DLPNO-CCSD(T)/CBS//B3LYP-D4 plus ωB97M-V/SMD solvation with no outer waters predicts that the aqueous equilibrium [Cu(H2O)4]⁺ + C3H2O4²⁻ ⇌ [Cu(C3H2O4)(H2O)2]⁻ + 2 H2O (ligand, in any protonation state: malonate) (remark: the same calculation in ωB97M-V/SMD missed its lab check; the method's mean absolute error on like measurements is 9.5 log units) has a binding constant expressed as log10 K at 25 °C of 9.7.
r2SCAN-D4/SMD//B3LYP-D4 with no outer waters gives [Au(H2O)4]3+ + C2H8N2 = [Au(C2H8N2)(H2O)2]3+ + 2 H2O (aqueous) (ligand, in any protonation state: ethylenediamine) (remark: the same calculation in ωB97M-V/SMD missed its lab check; the method's mean absolute error on like measurements is 8.8 log units) a binding constant expressed as log10 K at 25 °C of 48.4.
ωB97M-V/SMD//B3LYP-D4 with no outer waters predicts that the reaction [Ni(H2O)6]²⁺ + C3H2O4²⁻ ⇌ [Ni(C3H2O4)(H2O)4] + 2 H2O in aqueous solution (ligand, in any protonation state: malonate) (remark: this method missed its lab check; the method's mean absolute error on like measurements is 8.1 log units) has a binding constant expressed as log10 K at 25 °C of 14.6 and a standard Gibbs energy of reaction (ΔrG°) at 25 °C of -83.6 kJ/mol.
DLPNO-CCSD(T)/CBS//B3LYP-D4 plus ωB97M-V/SMD solvation with no outer waters gives the aqueous equilibrium [ZrCl2(H2O)6]²⁺ + Cl⁻ ⇌ [ZrCl3(H2O)4]⁺ + 2 H2O (remark: the same calculation in ωB97M-V/SMD missed its lab check; the method's mean absolute error on like measurements is 9.5 log units) a binding constant expressed as log10 K at 25 °C of 11.9.
PBE0-D3(BJ)/SMD//B3LYP-D4 with no outer waters gives the reaction [Co(H2O)6]²⁺ + C6H4O2²⁻ ⇌ [Co(C6H4O2)(H2O)4] + 2 H2O in aqueous solution (ligand, in any protonation state: catecholate) (remark: the same calculation in ωB97M-V/SMD missed its lab check; the method's mean absolute error on like measurements is 8.8 log units) a binding constant expressed as log10 K at 25 °C of 23.8.
ωB97M-V/C-PCM//B3LYP-D4 with no outer waters predicts that the reaction [Ga(C2H7NO)(H2O)4]³⁺ + C2H7NO ⇌ [Ga(C2H7NO)(C2H8NO)(OH)(H2O)2]³⁺ + H2O in aqueous solution (ligand, in any protonation state: ethanolamine) (remark: the same calculation in ωB97M-V/SMD missed its lab check) has a binding constant expressed as log10 K at 25 °C of 14.0.
r2SCAN-D4/SMD//B3LYP-D4 with no outer waters gives the reaction of [Zn(H2O)6]²⁺ with C8H4O4²⁻ in water to give [Zn(C8H4O4)(H2O)5] and H2O (ligand, in any protonation state: phthalate) (remark: the same calculation in ωB97M-V/SMD missed its lab check; the method's mean absolute error on like measurements is 8.8 log units) a binding constant expressed as log10 K at 25 °C of 12.2.
r2SCAN-D4/SMD//B3LYP-D4 with no outer waters gives the reaction [Pd(H2O)4]²⁺ + C2H2N3⁻ ⇌ [Pd(C2H3N3)(OH)(H2O)2]⁺ + H2O in aqueous solution (ligand, in any protonation state: 1,2,4-triazole) (remark: the same calculation in ωB97M-V/SMD missed its lab check; the method's mean absolute error on like measurements is 8.8 log units) a binding constant expressed as log10 K at 25 °C of 26.9.
r2SCAN-D4/SMD//B3LYP-D4 with no outer waters gives the reaction [Cu(H2O)6]²⁺ + C6H4O2²⁻ ⇌ [Cu(C6H4O2)(H2O)2] + 4 H2O in aqueous solution (ligand, in any protonation state: catecholate) (remark: the same calculation in ωB97M-V/SMD missed its lab check; the method's mean absolute error on like measurements is 8.8 log units; a ligand is largely a radical, so the oxidation state is only formal) a binding constant expressed as log10 K at 25 °C of 30.9.
LC-ωPBE-D3(BJ)/SMD//B3LYP-D4 with no outer waters gives [Au(H2O)4]^3+ + CH2N5^- <=> [Au(CH3N5)(OH)(H2O)2]^2+ + H2O (aqueous) (ligand, in any protonation state: 5-aminotetrazolate) (remark: the same calculation in ωB97M-V/SMD missed its lab check; the method's mean absolute error on like measurements is 8.8 log units) a binding constant expressed as log10 K at 25 °C of 40.8.
PBE0-D3(BJ)/SMD//B3LYP-D4 with no outer waters gives the reaction [Ni(NH3)2(H2O)4]²⁺ + NH3 ⇌ [Ni(NH3)3(H2O)3]²⁺ + H2O in aqueous solution (remark: the same calculation in ωB97M-V/SMD missed its lab check; the method's mean absolute error on like measurements is 8.8 log units) a binding constant expressed as log10 K at 25 °C of 4.8.
PBE0-D3(BJ)/SMD//B3LYP-D4 with no outer waters gives the aqueous equilibrium [Ru(H2O)6]³⁺ + C3H2O4²⁻ ⇌ [Ru(C3H2O4)(H2O)4]⁺ + 2 H2O (ligand, in any protonation state: malonate) (remark: the same calculation in ωB97M-V/SMD missed its lab check; the method's mean absolute error on like measurements is 8.8 log units) a binding constant expressed as log10 K at 25 °C of 28.0.
PBE0-D3(BJ)/SMD//B3LYP-D4 with 12 explicit outer waters gives the reaction [Pt(H2O)4]²⁺ + C2H3O2⁻ ⇌ [Pt(C2H3O2)(H2O)3]⁺ + H2O in aqueous solution (ligand, in any protonation state: acetate) (remark: the same calculation in ωB97M-V/SMD missed its lab check; the method's mean absolute error on like measurements is 2.2 log units) a binding constant expressed as log10 K at 25 °C of 5.5.
LC-ωPBE-D3(BJ)/SMD//B3LYP-D4 with no outer waters gives the aqueous complexation of [Ca(H2O)9]²⁺ by NH3 yielding [Ca(NH3)(H2O)7]²⁺ + 2 H2O (remark: the same calculation in ωB97M-V/SMD missed its lab check; the method's mean absolute error on like measurements is 8.8 log units) a binding constant expressed as log10 K at 25 °C of 5.5.
r2SCAN-D4/SMD//B3LYP-D4 with 12 explicit outer waters predicts that the aqueous equilibrium [In(H2O)6]³⁺ + C4H5NO4²⁻ ⇌ [In(C4H5NO4)(H2O)3]⁺ + 3 H2O (ligand, in any protonation state: L-aspartate) (remark: the same calculation in ωB97M-V/SMD missed its lab check; the method's mean absolute error on like measurements is 1.9 log units) has a binding constant expressed as log10 K at 25 °C of 13.1.
ωB97M-V/SMD//B3LYP-D4 with 12 explicit outer waters plus a DLPNO-CCSD(T) correction found without them predicts that the formation of [Bi(C6H4O2)(H2O)3]⁺ from [Bi(H2O)8]³⁺ and C6H4O2²⁻ in aqueous solution with release of 5 H2O (ligand, in any protonation state: catecholate) (remark: the same calculation in ωB97M-V/SMD missed its lab check; the method's mean absolute error on like measurements is 2.3 log units) has a binding constant expressed as log10 K at 25 °C of 27.2.
PBE0-D3(BJ)/SMD//B3LYP-D4 with 12 explicit outer waters gives the reaction [Cu(H2O)6]²⁺ + CH4N2O ⇌ [Cu(CH4N2O)(H2O)5]²⁺ + H2O in aqueous solution (ligand, in any protonation state: urea) (remark: the same calculation in ωB97M-V/SMD missed its lab check; the method's mean absolute error on like measurements is 2.2 log units) a binding constant expressed as log10 K at 25 °C of 0.8.
PBE0-D3(BJ)/SMD//B3LYP-D4 with 12 explicit outer waters gives the reaction [Zn(H2O)6]²⁺ + C3H5O3⁻ ⇌ [Zn(C3H5O3)(H2O)5]⁺ + H2O in aqueous solution (ligand, in any protonation state: L-lactate) (remark: the same calculation in ωB97M-V/SMD missed its lab check; the method's mean absolute error on like measurements is 2.2 log units) a binding constant expressed as log10 K at 25 °C of 4.7.
ωB97M-V/C-PCM//B3LYP-D4 with no outer waters gives [Au(H2O)4]^3+ + C3H3N2^- <=> [Au(C3H4N2)(OH)(H2O)2]^2+ + H2O (aqueous) (ligand, in any protonation state: pyrazole) (remark: the same calculation in ωB97M-V/SMD missed its lab check) a binding constant expressed as log10 K at 25 °C of 68.2.
r2SCAN-D4/SMD//B3LYP-D4 with no outer waters predicts that C6H12NO4⁻ binding to [Ru(H2O)6]³⁺ in water to give [Ru(C6H12NO4)(H2O)2]²⁺ with release of 4 H2O (ligand, in any protonation state: bicinate) (remark: the same calculation in ωB97M-V/SMD missed its lab check; the method's mean absolute error on like measurements is 8.8 log units) has a binding constant expressed as log10 K at 25 °C of 33.1.
PBE0-D3(BJ)/SMD//B3LYP-D4 with 12 explicit outer waters predicts that [MoCl5(H2O)]⁻ + Cl⁻ = [MoCl6]²⁻ + H2O (aqueous) (remark: the same calculation in ωB97M-V/SMD missed its lab check; the method's mean absolute error on like measurements is 2.2 log units; a species may have a lower form) has a binding constant expressed as log10 K at 25 °C of -6.1.
ωB97M-V/SMD//B3LYP-D4 with 12 explicit outer waters gives the aqueous equilibrium [Al(H2O)6]³⁺ + C7H3NO4²⁻ ⇌ [Al(C7H3NO4)(H2O)3]⁺ + 3 H2O (ligand, in any protonation state: dipicolinate) (remark: this method missed its lab check; the method's mean absolute error on like measurements is 1.8 log units; a structure keeps a stray imaginary mode) a binding constant expressed as log10 K at 25 °C of 11.4 and a standard Gibbs energy of reaction (ΔrG°) at 25 °C of -65.2 kJ/mol.
ωB97M-V/SMD//B3LYP-D4 with 12 explicit outer waters plus a DLPNO-CCSD(T) correction found without them predicts that the aqueous equilibrium [Au(H2O)4]³⁺ + C2H4NO2⁻ ⇌ [Au(C2H5NO2)(OH)(H2O)2]²⁺ + H2O (ligand, in any protonation state: glycinate) (remark: the same calculation in ωB97M-V/SMD missed its lab check; the method's mean absolute error on like measurements is 2.3 log units; a structure keeps a stray imaginary mode) has a binding constant expressed as log10 K at 25 °C of 23.8.
PBE0-D3(BJ)/SMD//B3LYP-D4 with no outer waters gives the reaction [In(H2O)6]³⁺ + C7H6N2 ⇌ [In(C7H6N2)(H2O)5]³⁺ + H2O in aqueous solution (ligand, in any protonation state: benzimidazole) (remark: the same calculation in ωB97M-V/SMD missed its lab check; the method's mean absolute error on like measurements is 8.8 log units) a binding constant expressed as log10 K at 25 °C of 5.6.
PBE0-D3(BJ)/SMD//B3LYP-D4 with 12 explicit outer waters predicts that [Y(H2O)8]^3+ + SO4^2- = [Y(SO4)(H2O)7]^+ + H2O (aqueous) (ligand, in any protonation state: sulfate) (remark: the same calculation in ωB97M-V/SMD missed its lab check; the method's mean absolute error on like measurements is 2.2 log units) has a binding constant expressed as log10 K at 25 °C of 7.9.
PBE0-D3(BJ)/SMD//B3LYP-D4 with no outer waters predicts that the complexation equilibrium [Mn(H2O)6]²⁺ + F⁻ ⇌ [MnF(H2O)5]⁺ + H2O in water (remark: the same calculation in ωB97M-V/SMD missed its lab check; the method's mean absolute error on like measurements is 8.8 log units) has a binding constant expressed as log10 K at 25 °C of 14.2.
PBE0-D3(BJ)/SMD//B3LYP-D4 with 12 explicit outer waters predicts that the aqueous equilibrium [Cu(H2O)6]²⁺ + C6H4NO2⁻ ⇌ [Cu(C6H4NO2)(H2O)4]⁺ + 2 H2O (ligand, in any protonation state: picolinate) (remark: the same calculation in ωB97M-V/SMD missed its lab check; the method's mean absolute error on like measurements is 2.2 log units) has a binding constant expressed as log10 K at 25 °C of 10.9.
PBE0-D3(BJ)/SMD//B3LYP-D4 with no outer waters predicts that the reaction of [Ni(H2O)6]²⁺ with C8H4O4²⁻ in water to give [Ni(C8H4O4)(H2O)5] and H2O (ligand, in any protonation state: phthalate) (remark: the same calculation in ωB97M-V/SMD missed its lab check; the method's mean absolute error on like measurements is 8.8 log units) has a binding constant expressed as log10 K at 25 °C of 13.3.
PBE0-D3(BJ)/SMD//B3LYP-D4 with no outer waters predicts that the aqueous equilibrium [Co(NH3)(H2O)5]³⁺ + NH3 ⇌ [Co(NH3)2(H2O)4]³⁺ + H2O (remark: the same calculation in ωB97M-V/SMD missed its lab check; the method's mean absolute error on like measurements is 8.8 log units) has a binding constant expressed as log10 K at 25 °C of 12.0.
ωB97M-V/SMD//B3LYP-D4 with 12 explicit outer waters gives the reaction [CeF(H2O)7]³⁺ + F⁻ ⇌ [CeF2(H2O)6]²⁺ + H2O in aqueous solution (remark: this method missed its lab check; the method's mean absolute error on like measurements is 1.8 log units) a binding constant expressed as log10 K at 25 °C of 6.2 and a standard Gibbs energy of reaction (ΔrG°) at 25 °C of -35.5 kJ/mol.
LC-ωPBE-D3(BJ)/SMD//B3LYP-D4 with no outer waters predicts that [Zn(NO3)(H2O)5]⁺(aq) + NO3⁻(aq) ⇌ [Zn(NO3)2(H2O)4](aq) + H2O (ligand, in any protonation state: nitrate) (remark: the same calculation in ωB97M-V/SMD missed its lab check; the method's mean absolute error on like measurements is 8.8 log units) has a binding constant expressed as log10 K at 25 °C of 0.6.
PBE0-D3(BJ)/SMD//B3LYP-D4 with 12 explicit outer waters predicts that the formation of [La(C4H4O6)(H2O)7]⁺ from [La(H2O)9]³⁺ and C4H4O6²⁻ in aqueous solution with release of 2 H2O (ligand, in any protonation state: L-tartrate) (remark: the same calculation in ωB97M-V/SMD missed its lab check; the method's mean absolute error on like measurements is 2.2 log units) has a binding constant expressed as log10 K at 25 °C of 5.5.